{"compound": "the product complex of the gas-phase ligand exchange RuOF4 + AlH(CH3)2 → RuH(O)F3 + Al(CH3)2F", "system": "singlet", "method": "ωB97X-D3(BJ)", "Ru–F distance (bond broken in the reaction) [Å]": 2.15, "Mayer bond order of the Ru–F bond broken in the reaction": 0.37, "Al–H distance (bond broken in the reaction) [Å]": 3.09, "Mayer bond order of the Al–H bond broken in the reaction": 0.00, "distance between the Ru and H atoms that become bonded in the reaction [Å]": 1.56, "Ru-H Mayer bond order (bond formed by the reaction)": 0.88}